We ran r2SCAN+SOC on Al substituting for Si in WGeSi (space group I4mm) (1 in 9) (remark: doubtful: it includes the strain energy of another functional's geometry) and found that its substitutional energy is -0.2 eV.